Simulation summary

A neutral vacancy on the In sublattice (V_In) (6-fold site) in Cu2In3 (space group P-3m1, #164) (simulation box of 30 atoms) was studied in r²SCAN+SOC, where its DOS near EF (about ±0.4 eV) equals 0.336 states/eV per atom.

Ni substituting for Fe (site 3 of 4) in Fe4Co (space group P-3m1) (12.5% Ni) was studied in r2SCAN meta-GGA, where its DOS near EF (about ±0.4 eV) equals 0.970 states/eV per atom, its spin polarization around the Fermi energy equals -72.86 %, its total spin moment per cell equals 23.89 Bohr magnetons and its highest spin moment of any atom equals 2.879 Bohr magnetons.